Relaxed structures from a DFT study of Mg on Si's site at the Si core of the Frank partial of vacancy type in SiC (P63mc)

They can include metastable forms and reference structures, such as a clean host or a free molecule. Learned potentials proposed many of the starting structures, and made any amorphous part.

The host after the guest has left (360 C and 360 Si atoms), relaxed in r2SCAN:
720
Lattice="15.9459 -19.0004 0.0069 16.0182 19.0004 0.1043 0 0 12.3107" pbc="T T T"
Si 21.272 -10.884 0.046
C 15.937 -9.07 0.034
C 21.254 -8.998 0.05
Si 14.178 -8.363 0.027
Si 19.471 -8.441 0.046
C 14.187 -6.487 0.048
Si 24.802 -8.034 0.065
C 19.469 -6.557 0.061
Si 15.971 -5.932 0.061
Si 21.222 -5.883 0.066
C 16.011 -4.062 0.089
C 21.224 -4.025 0.079
C 10.699 -3.708 0.064
Si 17.772 -3.445 0.088
Si 22.961 -3.362 0.079
Si 12.536 -3.336 0.092
C 17.843 -1.572 0.115
C 23.067 -1.508 0.09
Si 16.111 -0.938 0.131
Si 21.321 -0.947 0.119
C 28.207 -0.25 0.127
C 16.126 0.928 0.149
Si 19.6 1.538 0.139
C 8.993 2.87 0.119
C 14.3 3.413 0.143
C 19.526 3.406 0.107
Si 10.738 3.753 0.147
Si 21.297 3.944 0.085
Si 16.041 4.057 0.124
C 10.697 5.612 0.112
Si 7.129 5.751 0.068
C 16.019 5.931 0.105
Si 12.465 6.384 0.111
Si 17.782 6.565 0.093
C 7.136 7.659 0.066
C 12.474 8.263 0.095
Si 10.667 8.693 0.087
Si 15.998 9.081 0.087
C 10.668 10.578 0.07
C 12.677 -1.51 0.167
Si 10.97 -0.867 0.222
C 21.388 0.895 0.159
Si 14.389 1.553 0.18
C 11.038 0.922 0.281
Si 9.219 1.029 0.395
Si 6.361 0.23 1.234
C 7.994 -3.322 1.414
Si 4.46 -2.307 1.438
C 4.501 -0.357 1.369
C 25.36 0.371 1.44
C 16.809 -16.748 1.502
C 18.636 -14.198 1.534
C 13.256 -14.031 1.524
Si 15.053 -13.483 1.531
C 9.74 -11.101 1.53
Si 13.297 -10.817 1.548
C 7.947 -8.395 1.505
Si 11.514 -8.147 1.544
C 6.163 -5.681 1.486
Si 7.967 -5.229 1.469
C 2.631 -2.902 1.474
Si 24.201 -1.129 1.547
Si 0.818 0.328 1.477
C 6.36 2.287 1.488
Si 2.685 2.881 1.49
Si 20.421 -13.517 1.555
C 15.054 -11.566 1.551
C 20.411 -11.588 1.577
Si 18.617 -10.997 1.567
C 18.598 -9.099 1.581
C 13.268 -8.927 1.56
C 23.929 -8.746 1.602
Si 16.829 -8.458 1.578
Si 22.119 -8.313 1.595
C 16.834 -6.57 1.597
C 22.111 -6.449 1.603
C 11.512 -6.266 1.558
Si 18.598 -5.944 1.603
Si 13.33 -5.832 1.588
Si 23.863 -5.731 1.606
C 18.624 -4.072 1.622
C 13.382 -3.983 1.627
C 23.834 -3.922 1.607
Si 15.163 -3.419 1.631
Si 20.371 -3.418 1.62
Si 9.81 -3.011 1.607
Si 25.475 -2.98 1.607
C 29.115 -2.923 1.621
C 20.448 -1.556 1.645
C 30.939 -0.298 1.622
Si 27.273 0.502 1.616
C 27.407 2.519 1.609
Si 29.224 3.032 1.615
Si 8.045 3.313 1.633
C 22.128 3.332 1.641
Si 23.928 3.747 1.558
Si 18.657 4.046 1.643
C 8.04 5.224 1.619
C 23.96 5.61 1.583
C 18.654 5.923 1.63
Si 25.773 6.003 1.621
Si 9.787 6.105 1.644
Si 15.133 6.54 1.642
Si 20.432 6.491 1.612
C 9.806 7.99 1.629
Si 7.99 8.377 1.607
C 15.129 8.428 1.629
C 20.427 8.377 1.61
Si 24.002 8.714 1.611
Si 13.335 8.952 1.631
Si 18.664 9.071 1.617
C 13.321 10.855 1.618
C 18.646 10.971 1.611
Si 11.511 11.316 1.608
Si 22.204 11.407 1.606
Si 16.862 11.635 1.614
C 11.49 13.241 1.597
C 16.842 13.558 1.607
Si 13.219 14.101 1.61
Si 18.64 14.172 1.596
Si 14.985 16.763 1.605
C 15.253 -1.555 1.666
Si 13.532 -0.913 1.701
Si 18.702 -0.946 1.651
C 13.561 0.929 1.728
C 18.712 0.921 1.664
Si 16.966 1.56 1.676
C 11.683 3.327 1.695
C 16.907 3.437 1.661
Si 13.415 3.995 1.679
C 13.379 5.847 1.652
C 9.942 -1.177 1.791
Si 11.824 1.511 1.792
Si 22.208 1.485 1.795
C 8.76 -0.068 2.046
C 7.284 -0.563 2.619
Si 7.179 -2.514 2.91
Si 3.577 0.306 2.946
Si 24.492 1.239 2.862
Si 15.894 -16.095 3.045
Si 8.847 -7.856 3.045
C 8.828 -5.956 3.025
Si 5.312 -4.952 3.019
C 5.346 -3.007 2.984
C 1.733 -0.323 3.001
C 3.602 2.238 3.019
Si 5.417 2.909 3.037
C 14.063 -16.689 3.051
C 15.93 -14.171 3.067
Si 17.728 -13.555 3.075
Si 12.396 -13.299 3.065
C 17.726 -11.638 3.099
C 12.393 -11.385 3.08
Si 15.95 -10.969 3.095
Si 21.272 -10.887 3.124
Si 10.645 -10.571 3.071
C 15.936 -9.075 3.11
C 21.253 -9.002 3.129
C 10.602 -8.68 3.077
Si 14.177 -8.365 3.104
Si 19.473 -8.44 3.124
Si 24.804 -8.045 3.145
C 19.471 -6.554 3.139
C 14.186 -6.488 3.125
C 24.803 -6.182 3.141
Si 15.97 -5.932 3.137
Si 21.227 -5.878 3.141
Si 10.654 -5.573 3.097
Si 26.515 -5.255 3.149
C 10.699 -3.708 3.142
Si 22.973 -3.337 3.132
C 26.48 -3.322 3.148
C 23.124 -1.437 3.107
C 24.723 3.062 3.099
Si 26.564 3.315 3.144
C 5.397 4.873 3.087
Si 7.129 5.75 3.147
Si 23.09 6.313 3.128
C 7.136 7.657 3.145
C 23.087 8.19 3.145
Si 21.33 8.943 3.149
C 21.307 10.837 3.146
Si 19.541 11.581 3.147
C 19.528 13.503 3.136
Si 15.929 14.193 3.147
C 15.904 16.122 3.144
Si 17.732 16.752 3.12
C 16.009 -4.062 3.164
C 21.233 -4.014 3.151
Si 17.769 -3.444 3.161
Si 12.536 -3.335 3.17
Si 28.156 -2.325 3.161
C 17.833 -1.571 3.179
C 12.677 -1.509 3.244
Si 16.104 -0.935 3.201
Si 21.325 -0.932 3.178
C 28.083 -0.27 3.182
Si 29.981 0.36 3.157
C 16.115 0.931 3.216
Si 19.52 1.544 3.221
C 8.994 2.871 3.197
C 14.297 3.414 3.22
C 19.498 3.415 3.186
Si 10.739 3.753 3.224
Si 21.257 3.986 3.164
Si 16.038 4.058 3.2
C 26.617 5.239 3.158
C 10.698 5.612 3.19
C 21.288 5.844 3.153
C 16.019 5.932 3.182
Si 12.467 6.382 3.188
Si 17.782 6.567 3.17
C 12.477 8.261 3.173
C 17.776 8.46 3.16
Si 10.67 8.69 3.166
Si 15.999 9.081 3.165
C 10.671 10.573 3.151
C 15.977 10.985 3.156
Si 14.176 11.563 3.157
C 14.144 13.506 3.153
Si 10.97 -0.866 3.299
C 21.247 0.901 3.262
Si 14.383 1.554 3.252
C 11.04 0.922 3.357
Si 9.22 1.029 3.472
Si 6.361 0.229 4.312
C 4.501 -0.359 4.446
Si 7.967 -5.229 4.547
C 7.994 -3.322 4.492
Si 4.459 -2.308 4.515
C 25.216 0.432 4.531
C 16.799 -16.751 4.578
C 18.632 -14.201 4.61
C 13.244 -14.04 4.602
Si 15.044 -13.489 4.608
Si 20.419 -13.518 4.633
C 15.049 -11.571 4.629
C 9.74 -11.106 4.605
Si 18.615 -10.999 4.643
Si 13.292 -10.823 4.623
C 13.266 -8.931 4.636
C 7.946 -8.397 4.584
Si 11.513 -8.148 4.621
C 11.512 -6.267 4.635
C 6.163 -5.681 4.564
C 2.63 -2.903 4.551
Si 24.166 -1.131 4.637
Si 0.796 0.327 4.553
C 6.36 2.286 4.565
Si 2.68 2.878 4.566
Si 23.88 3.798 4.633
C 20.41 -11.589 4.656
C 18.598 -9.101 4.657
C 23.928 -8.747 4.683
Si 16.828 -8.46 4.653
Si 22.119 -8.313 4.671
C 16.832 -6.572 4.673
C 22.11 -6.449 4.678
Si 18.595 -5.947 4.679
Si 13.33 -5.832 4.665
Si 23.861 -5.73 4.673
C 18.617 -4.076 4.695
C 13.382 -3.982 4.704
C 23.829 -3.92 4.666
Si 15.163 -3.418 4.707
Si 20.362 -3.425 4.687
Si 9.811 -3.01 4.685
Si 25.466 -2.975 4.682
C 29.095 -2.915 4.707
C 15.254 -1.553 4.742
C 20.422 -1.568 4.686
Si 18.681 -0.944 4.714
C 30.885 -0.3 4.699
Si 27.153 0.533 4.695
C 18.652 0.922 4.743
C 27.374 2.511 4.685
Si 29.199 3.023 4.691
Si 8.046 3.313 4.711
C 16.895 3.44 4.742
C 22.081 3.373 4.705
Si 18.645 4.052 4.727
C 8.04 5.224 4.697
C 23.943 5.641 4.662
C 13.38 5.847 4.73
C 18.65 5.927 4.712
Si 25.766 5.995 4.695
Si 9.787 6.105 4.722
Si 15.134 6.54 4.721
Si 20.428 6.497 4.699
C 9.807 7.989 4.707
Si 7.99 8.376 4.686
C 15.13 8.428 4.707
C 20.427 8.38 4.693
Si 24.001 8.711 4.69
Si 13.335 8.951 4.709
Si 18.663 9.072 4.697
C 13.32 10.854 4.697
C 18.645 10.972 4.689
Si 11.511 11.315 4.693
Si 22.203 11.406 4.684
Si 16.861 11.635 4.693
C 11.487 13.238 4.691
C 16.841 13.558 4.685
Si 13.211 14.104 4.694
Si 18.64 14.172 4.673
Si 14.965 16.762 4.686
Si 13.533 -0.912 4.779
C 13.562 0.93 4.807
Si 22.082 1.525 4.82
Si 16.932 1.562 4.757
C 11.683 3.327 4.774
Si 13.414 3.995 4.758
C 9.944 -1.177 4.869
Si 11.824 1.512 4.87
C 8.762 -0.067 5.124
C 7.285 -0.563 5.696
Si 24.242 1.331 5.85
Si 7.18 -2.513 5.987
Si 3.575 0.306 6.019
C 14.058 -16.682 6.126
Si 15.893 -16.094 6.121
C 15.929 -14.17 6.143
Si 12.393 -13.298 6.144
Si 10.643 -10.572 6.147
Si 8.846 -7.857 6.123
C 8.828 -5.956 6.103
Si 5.313 -4.952 6.097
C 5.346 -3.007 6.061
C 23.017 -1.512 6.121
C 1.727 -0.323 6.071
C 3.601 2.238 6.094
Si 5.417 2.909 6.113
C 24.706 3.09 6.146
Si 17.728 -13.555 6.151
C 17.726 -11.638 6.176
C 12.392 -11.384 6.159
Si 15.951 -10.968 6.17
Si 21.272 -10.885 6.202
C 15.935 -9.075 6.185
C 21.253 -8.998 6.207
C 10.602 -8.681 6.154
Si 14.177 -8.365 6.179
Si 19.47 -8.443 6.201
Si 24.801 -8.036 6.224
C 19.466 -6.559 6.216
C 14.186 -6.488 6.2
C 24.796 -6.167 6.219
Si 15.969 -5.932 6.213
Si 21.218 -5.886 6.217
Si 10.654 -5.573 6.174
Si 26.503 -5.236 6.236
C 16.008 -4.063 6.241
C 21.213 -4.03 6.223
C 10.7 -3.708 6.219
Si 17.767 -3.446 6.238
Si 22.943 -3.363 6.185
Si 12.537 -3.335 6.248
C 26.452 -3.292 6.239
Si 28.125 -2.304 6.25
Si 21.26 -0.948 6.217
Si 29.947 0.377 6.249
Si 26.549 3.315 6.21
C 5.397 4.872 6.163
C 26.612 5.239 6.237
Si 7.129 5.75 6.224
C 21.287 5.837 6.244
Si 23.088 6.311 6.22
C 7.135 7.658 6.223
C 23.086 8.189 6.229
C 17.776 8.461 6.24
Si 10.667 8.692 6.245
Si 21.33 8.944 6.232
Si 15.998 9.081 6.244
C 10.667 10.576 6.232
C 21.307 10.837 6.225
C 15.976 10.986 6.234
Si 14.176 11.564 6.235
Si 19.542 11.581 6.226
C 14.144 13.508 6.231
C 19.529 13.503 6.213
Si 15.928 14.194 6.224
C 15.902 16.123 6.217
Si 17.73 16.752 6.194
C 17.832 -1.572 6.256
C 12.68 -1.509 6.323
Si 16.103 -0.935 6.281
C 27.966 -0.24 6.297
C 16.107 0.931 6.306
C 21.169 0.888 6.293
Si 19.474 1.543 6.287
Si 14.378 1.554 6.337
C 8.995 2.87 6.275
C 14.295 3.414 6.301
C 19.491 3.416 6.268
Si 10.739 3.753 6.303
Si 21.256 3.977 6.255
Si 16.035 4.059 6.283
C 10.698 5.612 6.268
C 16.018 5.933 6.263
Si 12.466 6.383 6.267
Si 17.781 6.568 6.252
C 12.475 8.262 6.251
Si 10.972 -0.866 6.378
C 11.042 0.922 6.437
Si 9.222 1.029 6.551
Si 6.361 0.23 7.387
C 4.5 -0.358 7.52
C 6.163 -5.681 7.642
Si 7.967 -5.229 7.625
C 7.995 -3.321 7.569
C 2.631 -2.902 7.625
Si 4.46 -2.307 7.591
Si 0.803 0.33 7.622
C 23.841 0.744 7.589
C 6.36 2.287 7.642
Si 2.683 2.881 7.642
C 16.805 -16.747 7.652
C 18.635 -14.198 7.686
C 13.259 -14.019 7.682
Si 15.055 -13.477 7.686
Si 20.421 -13.517 7.709
C 15.056 -11.562 7.706
C 20.411 -11.587 7.733
C 9.738 -11.103 7.682
Si 18.616 -10.998 7.72
Si 13.298 -10.815 7.698
C 18.596 -9.102 7.734
C 13.268 -8.926 7.711
Si 16.827 -8.459 7.73
C 7.946 -8.397 7.663
Si 22.121 -8.304 7.749
Si 11.513 -8.147 7.698
C 16.829 -6.572 7.75
C 11.512 -6.266 7.713
Si 13.33 -5.831 7.742
Si 23.868 -5.695 7.75
C 23.834 -3.866 7.741
Si 23.864 -1.079 7.704
Si 23.915 3.757 7.725
Si 18.641 14.172 7.75
C 23.928 -8.741 7.761
C 22.115 -6.434 7.756
Si 18.592 -5.949 7.756
C 18.613 -4.079 7.774
C 13.384 -3.982 7.782
Si 15.166 -3.419 7.787
Si 20.358 -3.433 7.766
Si 9.811 -3.01 7.762
C 29.099 -2.905 7.779
Si 25.444 -2.842 7.755
C 15.259 -1.554 7.825
C 20.413 -1.573 7.768
Si 18.677 -0.948 7.796
C 30.9 -0.294 7.765
C 18.66 0.918 7.835
Si 22.097 1.434 7.788
Si 16.937 1.561 7.846
C 27.406 2.577 7.767
Si 29.227 3.051 7.768
Si 8.046 3.313 7.789
C 22.125 3.296 7.776
C 16.898 3.438 7.824
Si 13.414 3.995 7.838
Si 18.649 4.049 7.81
C 8.04 5.224 7.775
C 23.949 5.615 7.752
C 13.379 5.848 7.809
C 18.651 5.925 7.793
Si 25.767 6.001 7.774
Si 9.786 6.106 7.799
Si 15.133 6.541 7.801
Si 20.43 6.491 7.784
C 9.805 7.991 7.785
Si 7.989 8.38 7.764
C 15.127 8.429 7.786
C 20.427 8.377 7.774
Si 24.001 8.711 7.77
Si 13.333 8.954 7.787
Si 18.664 9.071 7.777
C 13.318 10.857 7.775
C 18.646 10.971 7.767
Si 11.508 11.324 7.771
Si 22.204 11.407 7.762
Si 16.862 11.635 7.77
C 11.485 13.251 7.767
C 16.843 13.558 7.761
Si 13.213 14.111 7.769
Si 14.97 16.767 7.757
C 9.944 -1.177 7.947
Si 13.536 -0.913 7.859
C 13.563 0.93 7.892
C 11.683 3.327 7.853
Si 27.224 0.631 7.988
Si 11.825 1.511 7.951
C 8.762 -0.067 8.201
C 7.284 -0.562 8.773
C 5.346 -3.006 9.138
Si 7.179 -2.513 9.064
C 1.735 -0.321 9.144
Si 3.579 0.307 9.094
Si 24.851 1.226 9.057
C 14.086 -16.67 9.201
Si 15.909 -16.085 9.198
C 15.94 -14.161 9.221
Si 17.734 -13.55 9.229
Si 12.418 -13.269 9.224
C 12.403 -11.365 9.237
Si 15.956 -10.961 9.248
Si 10.646 -10.569 9.224
C 10.602 -8.679 9.231
Si 8.847 -7.855 9.201
C 8.828 -5.955 9.18
Si 5.313 -4.952 9.174
C 3.603 2.24 9.171
Si 5.418 2.91 9.191
C 24.791 3.078 9.237
C 5.397 4.874 9.241
C 17.73 -11.634 9.254
Si 21.272 -10.882 9.279
C 15.937 -9.07 9.264
C 21.254 -8.994 9.284
Si 14.178 -8.363 9.257
Si 19.468 -8.444 9.279
Si 24.799 -8.025 9.299
C 19.462 -6.563 9.294
C 14.186 -6.487 9.279
C 24.795 -6.148 9.294
Si 15.97 -5.932 9.292
Si 21.213 -5.891 9.297
Si 10.655 -5.573 9.252
Si 26.5 -5.207 9.301
C 16.011 -4.063 9.321
C 21.201 -4.043 9.306
C 10.7 -3.708 9.297
Si 17.771 -3.446 9.321
Si 22.93 -3.389 9.287
Si 12.537 -3.335 9.326
C 26.451 -3.235 9.297
Si 28.166 -2.287 9.33
C 17.843 -1.573 9.347
C 22.962 -1.572 9.26
Si 21.249 -0.967 9.318
Si 30.017 0.375 9.336
C 19.515 3.406 9.342
Si 26.611 3.395 9.301
Si 21.29 3.943 9.325
C 26.639 5.289 9.319
C 10.697 5.612 9.345
Si 7.129 5.752 9.301
C 21.3 5.813 9.316
C 16.018 5.932 9.342
Si 23.098 6.297 9.301
Si 12.464 6.384 9.345
Si 17.781 6.566 9.331
C 7.135 7.659 9.3
C 23.089 8.18 9.308
C 12.473 8.265 9.329
C 17.775 8.459 9.318
Si 10.665 8.696 9.321
Si 21.333 8.941 9.31
Si 15.998 9.082 9.322
C 10.664 10.581 9.306
C 21.308 10.835 9.303
C 15.977 10.986 9.311
Si 14.177 11.565 9.311
Si 19.543 11.58 9.303
C 14.148 13.508 9.304
C 19.529 13.503 9.29
Si 15.932 14.194 9.299
C 15.908 16.124 9.29
Si 17.735 16.754 9.269
C 12.68 -1.51 9.401
Si 16.111 -0.937 9.366
C 28.153 -0.229 9.41
C 16.12 0.929 9.394
C 21.273 0.876 9.351
Si 19.538 1.535 9.358
Si 14.385 1.553 9.421
C 8.994 2.87 9.352
C 14.298 3.413 9.38
Si 10.738 3.753 9.381
Si 16.039 4.057 9.363
Si 10.972 -0.867 9.456
C 11.04 0.922 9.515
Si 9.221 1.028 9.628
Si 6.361 0.23 10.465
C 7.994 -3.321 10.647
C 4.501 -0.357 10.598
C 16.813 -16.744 10.732
C 7.947 -8.395 10.739
C 6.163 -5.68 10.719
Si 7.967 -5.228 10.702
C 2.632 -2.901 10.703
Si 4.46 -2.306 10.669
Si 0.825 0.331 10.704
C 23.968 0.711 10.686
C 6.36 2.287 10.72
Si 2.687 2.883 10.721
C 18.638 -14.195 10.765
C 13.281 -13.997 10.759
Si 15.069 -13.464 10.765
Si 20.422 -13.515 10.787
C 15.064 -11.553 10.784
C 20.412 -11.586 10.81
C 9.74 -11.098 10.762
Si 18.617 -10.997 10.799
Si 13.303 -10.809 10.779
C 18.597 -9.101 10.814
C 13.27 -8.922 10.792
C 23.929 -8.74 10.835
Si 16.828 -8.458 10.81
Si 22.122 -8.304 10.828
Si 11.514 -8.146 10.776
C 16.831 -6.571 10.829
C 22.116 -6.434 10.835
C 11.512 -6.265 10.791
Si 18.595 -5.947 10.836
Si 13.331 -5.832 10.821
Si 23.87 -5.696 10.838
C 23.839 -3.869 10.836
Si 9.81 -3.011 10.84
Si 25.457 -2.852 10.836
Si 23.899 -1.1 10.782
C 30.954 -0.293 10.849
C 27.468 2.627 10.835
Si 29.265 3.078 10.844
Si 23.953 3.729 10.804
C 23.965 5.599 10.831
Si 7.989 8.381 10.84
C 20.429 8.371 10.848
Si 24.003 8.713 10.847
C 18.647 10.97 10.844
Si 11.509 11.325 10.84
Si 22.205 11.408 10.839
Si 16.863 11.634 10.847
C 11.488 13.254 10.828
C 16.843 13.558 10.838
Si 13.22 14.107 10.842
Si 18.641 14.173 10.827
Si 14.99 16.766 10.835
C 18.619 -4.076 10.856
C 13.384 -3.983 10.86
Si 15.166 -3.42 10.865
Si 20.367 -3.428 10.856
C 29.12 -2.918 10.852
C 15.258 -1.556 10.904
C 20.437 -1.565 10.885
Si 13.536 -0.914 10.937
Si 18.697 -0.95 10.891
C 18.72 0.917 10.916
Si 22.212 1.426 10.863
Si 16.972 1.559 10.923
Si 8.045 3.313 10.866
C 11.683 3.326 10.93
C 22.16 3.286 10.853
C 16.911 3.435 10.899
Si 13.414 3.995 10.914
Si 18.663 4.042 10.883
C 8.04 5.225 10.852
C 13.378 5.848 10.886
C 18.656 5.919 10.868
Si 25.775 6.009 10.855
Si 9.785 6.106 10.877
Si 15.132 6.541 10.877
Si 20.436 6.482 10.854
C 9.805 7.991 10.862
C 15.127 8.429 10.863
Si 13.332 8.954 10.864
Si 18.666 9.069 10.853
C 13.318 10.858 10.851
C 9.942 -1.177 11.024
Si 27.319 0.651 10.984
C 13.562 0.928 10.968
Si 11.825 1.511 11.028
C 8.76 -0.068 11.279
C 7.283 -0.562 11.851
Si 7.179 -2.513 12.142
Si 25.107 1.17 12.055
C 5.345 -3.006 12.217
C 1.743 -0.321 12.23
Si 3.582 0.307 12.176
C 14.089 -16.674 12.282
Si 15.91 -16.086 12.279
C 15.941 -14.162 12.3
Si 17.735 -13.55 12.309
Si 12.418 -13.276 12.299
C 17.73 -11.634 12.333
C 12.401 -11.369 12.313
Si 15.956 -10.962 12.329
Si 10.647 -10.568 12.304
C 10.603 -8.678 12.31
Si 8.847 -7.854 12.278
C 8.828 -5.954 12.258
Si 10.654 -5.573 12.33
Si 5.312 -4.951 12.252
C 3.604 2.24 12.251
Si 5.418 2.91 12.27
C 24.794 3.012 12.329
C 5.398 4.874 12.319
C 24.801 -6.163 12.373
Si 26.511 -5.228 12.371
C 26.475 -3.274 12.364
Si 28.185 -2.306 12.392
Si 30.039 0.367 12.397
Si 26.619 3.38 12.385
C 26.637 5.277 12.397
C 21.303 5.815 12.386
Si 23.1 6.3 12.367
C 23.09 8.182 12.381
C 17.775 8.459 12.393
Si 21.333 8.941 12.383
C 21.308 10.836 12.379
C 15.978 10.985 12.388
Si 14.178 11.563 12.388
Si 19.542 11.581 12.38
C 14.148 13.505 12.382
C 19.529 13.503 12.368
Si 15.932 14.193 12.378
C 15.912 16.122 12.372
Si 17.738 16.754 12.35
